## Heusler MnFe2Al, (110) face, film thickness 6.0 Å
DFT (PBEsol) results
remark: not the ground state
average nearest-neighbor distance ⟨d_NN⟩: 2.395 angstrom
film thickness t from the outermost nuclear positions: 4.383 angstrom
shortest interatomic distance: 2.369 angstrom